- zinc-blende GaAs in F-43m, N on As's site next to Si on Ga's site, charge -1, Cs symmetry, local vibrational mode: the 2nd highest of 5: HSE06 at r2SCAN's lattice harmonic wavenumber for a supercell of 64 lattice sites with single-k-point sampling 560 cm^-1
- amorphous gallium zinc oxide with an atomic Ga:Zn ratio of 2:1, O atom (bonded to 2 Ga and 1 Zn at 1.79 to 1.98 Å), defect-free, melt-quenched sample 7: LAK on r2SCAN geometries (remark: such values missed their lab check; a learned potential made the glass) ¹⁷O QCC (C_Q) 5.42 MHz
- cubic Ni₃Al in No. 221, interstitial P (Pᵢ) diffusion, the diffusing phosphorus pushes a host nickel atom off its site and takes its place along the way: r2SCAN+rVV10 + harmonic transition-state theory on rescaled r2SCAN geometries and vibrations (remark: not checked against measurements; run without spin, though r2SCAN would give the crystal moments; most of the impurity would be trapped at vacancies, so a measured diffusivity would be lower) log₁₀ D (D in m²/s) at 100 °C -28.9, log₁₀ D (D in m²/s) at 400 °C -18.5, log₁₀ D (D in m²/s) at 800 °C -13.7, effective activation energy of diffusivity, −kB d(ln D)/d(1/T), at 400 °C 1.74 eV, log10 of the diffusion pre-exponential factor D0 (m²/s) at 400 °C -5.5
- one W atom adsorbed on two Mo monolayers grown pseudomorphically on Ru(0001): transition-state theory on RPBE (remark: not checked against measurements; the adatom is partly embedded, or the surface buckles under it; the added element's arrangement is assumed; the prefactor is assumed, and may be tenfold off) rate constant k_hop(25 °C) per path, easiest direction 1.4e+06 s⁻¹, rate constant k_hop(100 °C) per path, easiest direction 3.7e+07 s⁻¹, rate constant k_hop(250 °C) per path, easiest direction 1.7e+09 s⁻¹, rate constant k_hop(400 °C) per path, easiest direction 1.6e+10 s⁻¹
- Al(CH3CH(CH2)CH3)3 adsorbed on Al/Ni-terminated NiAl(110) precovered with 1.2 acac per nm², 1.64 nm² cell, acac: acetylacetonate: RPBE//rev-vdW-DF2 (remark: the same calculation in rev-vdW-DF2 missed its lab check on clean surfaces) adsorption energy (negative values indicate binding) 1.72 eV
- (0001)-oriented hexagonal La₂O₃ with a hydroxylated surface carrying 10.0 OH sites per nm², Si atom (in H2ISi; bonded to 2 H and I, and to O of the surface) of reacted SiH2I2 (split into H2ISi (on O) and I (on La)), at a coverage of 0.83/nm²: HSE06 ΔSCF on r2SCAN+rVV10 geometries (remark: its lab check passed, but had no case like this; one of several forms of this termination; the surface is metastable, as it has a lower form; other products may be lower; a little less sure, as it converged slowly) BE(Si 2p3/2) relative to E_vac of the surface prior to adsorption (single-line experimental calibration) 105.04 eV
- Si vacancy defect near the (111) Si/SiO₂ interface, 1.5 Å into Si from interface 2, 4-fold Si-coordinated site: TASK (remark: one site in one model; one charge is only metastable; the defect moves or rebonds away from this site; includes a wider rearrangement of the stack; the same calculation in HSE06 missed its lab check) ε(+1/0) − E_VBM, Si -0.47 eV
- 2×1-reconstructed Ge(100) slab with both atoms of every dimer singly H-terminated, C atom (in C4H10AlO; bonded to 3 H and Al) of the adsorbed product of the step Ge-H* + AlMe2(OiPr) → Ge-AlMe(OiPr)* + CH4, at a coverage of 0.78/nm²: HSE06 ΔSCF on r2SCAN+rVV10 geometries (remark: not checked against measurements; the product may have lower forms) C 1s XPS chemical shift vs. gas-phase DMAI (its C bonded to 3 H and Al) -1.24 eV
- a-In–Ga–Zn–O with cation ratio In:Ga:Zn = 1:3:6, Ga atom (bonded to 4 O; 3.57 Å from the defect) at interstitial H (charge -1; as H on metal; nearest metals In at 1.8 Å, Zn at 1.9 Å, Zn at 2.5 Å, Zn at 3.0 Å and Zn at 3.0 Å): HSE06 on r2SCAN geometries (remark: such values missed their lab check; a learned potential made the glass; usually not the lowest form at this charge) ⁷¹Ga quadrupole coupling C_Q (eQV_zz/h) -14.5 MHz
- bare Ta(110), ordered monolayer of the sulfonic acid C6H6O3S (R-SO3H → RSO3* + ½ H2, R = phenyl), 3.72 molecules per nm², 2 per cell: r2SCAN+rVV10 on rev-vdW-DF2 geometries (remark: not checked against measurements; a ring has leant over, and binds through its carbons) reaction energy per molecule relative to the uncoated surface and gas-phase molecules (negative = favorable) -4.03 eV
- ZnTe (F-43m) at 6.25% As occupancy of the Te site (1.1×10²¹ As atoms per cm³), periodic doping with neutral atoms, cell held at the pristine r2SCAN+rVV10 size and shape: r²SCAN (remark: the same calculation in HSE06 missed its lab check) relative change in the optical effective mass due to spin-orbit coupling for the undoped host at the same hole density in the rigid-band approximation 21 %
- the reaction Rh(C2H4)2(Cp)* → Rh(C2H4)2* + (Cp)* on Rh(111) precovered with 3.8 NH per nm², 1.57 nm² cell: RPBE//rev-vdW-DF2 (remark: only an estimate, as no saddle converged; the reactant is unbound in this method, so this means little) Ea from the adsorbed reactant 1.06 eV
- O migration toward the interior of RhAl at its Al/Rh-terminated (110) facet, 1.3 O atoms/nm², from the lowest-energy site within 2.15 Å below the surface to the lowest-energy site at a depth of 2.15–4.3 Å: rev-vdW-DF2 + harmonic transition-state theory (remark: not checked against measurements) lg(k/s⁻¹) at 200 °C 8.6, lg(k/s⁻¹) at 300 °C 9.3, lg(k/s⁻¹) at 400 °C 9.8
- H-covered AlN(0001), reaction H* + H* → H2(g) (recombinative desorption) at two neighbouring top atoms (Al-H and Al-H), θ(H) = 3/4 of atop sites, 1.00 nm² surface cell: transition-state theory on r2SCAN+rVV10 (remark: this method missed its lab check on barriers; a higher saddle may lie on the way; the products lie above the transition state) log₁₀(k/s⁻¹) for barrier crossing at 1100 °C 5.3, log₁₀(k/s⁻¹) for barrier crossing at 1350 °C 6.6, log₁₀(k/s⁻¹) for barrier crossing at 1600 °C 7.5
- O-modified Cu(111) (1.5 O nm⁻² added to the bare surface), recoil ejection of CuO from the surface, whole CuO group kicked away from the surface along its normal, ligands shared with neighbours included, 9 Cu-Cu and 2 O-Cu surface bonds, Cu 1.09 Å below the topmost atom, 0.66 nm² slab cell at 0 K, single trajectory, 7.744 eV recoil: r2SCAN molecular dynamics maximum pull-back force F_max(CuO) 3.53 eV/Å, height gain of the CuO at peak restoring force 1.49 Å, off-normal angle of the CuO trajectory as it gets clear of the surface 48 degrees, in-plane translational energy of CuO on leaving the surface 0.21 eV, rovibrational kinetic energy of CuO as it clears the surface 0.41 eV, kinetic energy Ek of the slab as the CuO comes free of the surface 0.34 eV
- polar orthorhombic (Pca21) Hf0.5Zr0.5O2 with Ca on 6.25% of the cation sites and compensating vacancies on 3.12% of the O sites, (001) film at 0% biaxial strain, one quasi-random Hf15Zr15Ca2O62 cell, uniform polarization reversal through the tetragonal structure: r2SCAN+rVV10 volume per cation at the transition state 33.81 Å3, calculated band-gap energy (at the transition state) 4.21 eV
- isolated Cu adatom on Al(111) with 25% Ge in the top layer: GGA-PBEsol (remark: the same calculation in r2SCAN+rVV10 missed its lab check on metal adatoms; the adatom is metastable, as it's lower once it enters or rearranges the surface; the added element's arrangement is assumed) adatom binding energy relative to the free atom (negative = bound) -3.161 eV
- third intermediate in breaking the Si-O bond of the SiO₂ model cluster Si(OH)F₂-OSiH₃ with water, in water, 1 further explicit water, in pure water, associative path; at this point: adduct: ωB97M-V/SMD//B3LYP-D4 Wiberg bond index (WBI) for the Si-O bond to the departing group 0.38, charge of the central Si in Knizia's intrinsic atomic orbital scheme 1.98 e, IAO atomic charge on the departing O atom -0.84 e
- (110) BaTiO₃/BaZrO₃ perovskite SL, 2 and 2 cation planes in turn, stress-free, space group Pma2, pseudocubic axes a ≤ b: DFT-LDA (remark: the same calculation in r2SCAN+rVV10 missed its lab check; the cell is polar, so this may be a frozen ferroelectric's response) wavenumber of the soft transverse optical phonon polarised along a 100 cm^-1, frequency of the soft mode polarized along b 100 cm^-1, soft-mode frequency ωs in the c direction 132 cm^-1, fractional soft-mode contribution to ε_ion along a 0.14, soft-mode dielectric strength normalised to the sum over all polar phonons (E ∥ b) 0.14, fractional soft-mode contribution to ε_ion along c 0.35
- OH-terminated α-cristobalite SiO₂(101) with 4.9 OH nm⁻² as single silanols, reaction O-Al(OMe)2* + H2O → O-Al(OH)(OMe)* + MeOH (co-reactant's ligand exchange; following O-H* + Al(OMe)3 → O-Al(OMe)2* + MeOH; the grafted Al is bonded to one O and one OH of the surface), calculated in a cell of 1.63 square nanometers: HSE06-D3(BJ)//r2SCAN+rVV10 with a ωB97M-V cluster correction (remark: r2SCAN+rVV10 missed its lab check on barriers) intrinsic activation energy (adsorbed state to transition state) 0.44 eV, barrier height measured from the separated reactants -0.48 eV, activation barrier for the reverse reaction, starting from the adsorbed products 0.22 eV
- Mo(110) surface with θ_O = 0.5 ML in threefold hollow sites and (2×1) order, one impact of a neutral 25 eV Kr atom, incident along the normal, on a line that passes 0.97 Å from Mo 0.1 Å below the top and 1.70 Å from Mo at the top, slab at 0 K: RPBE molecular dynamics (remark: not checked against measurements; one trajectory, not a mean) count of broken slab bonds among the remaining atoms after relaxation 1, number of bonds created between the surviving slab atoms after relaxation 1
- the aqueous oxidation of the Ge-Si bond of GeH2(OH)-SiH3 (a cluster model of SiGe) by H2O2 with NH3, 3 further explicit waters, etchant at 1 mol/L, its parts already together, multistep oxidation: ωB97M-V/SMD//B3LYP-D4 (remark: this method missed its lab check; ωB97M-V's barriers for Ge and SiGe are far above those from measured etch rates) gas-phase electronic energy component of the Gibbs free energy of activation at 25 °C 27.3 kJ mol⁻¹, contribution of implicit solvation to the free energy of activation at 25 °C -20.2 kJ mol⁻¹, ZPE correction to the activation free energy at 25 °C 7.2 kJ mol⁻¹, ΔH‡_thermal (25 °C, excl. ZPE) -1.5 kJ mol⁻¹, ΔG‡ − ΔH‡ at 25 °C (entropic term, −TΔS‡) 57.4 kJ mol⁻¹
- Pt(CH₃)(ads) → Pt(ads) + CH₃(ads) on Pt(111): optB88-vdW//rev-vdW-DF2 (remark: the same calculation in rev-vdW-DF2 missed its lab check; the barrier may be far too high, as the top wasn't joined to the reactant; no saddle, as the path falls straight to the products) barrier along the proposed path, relative to the adsorbed reactant 0.64 eV
- bare wurtzite ZnO(10-10), ordered monolayer of the thiol C6H6S (R-SH → RS* + H*, R = phenyl, H* on a surface anion), 2.39 molecules per nm², 2 per cell: rev-vdW-DF2 average number of molecule–surface bonds 1.5 per molecule, avg. bond length, adsorbate S to substrate Zn 2.30 Å, adsorbate–substrate bond distance r(C–Zn) 2.35 Å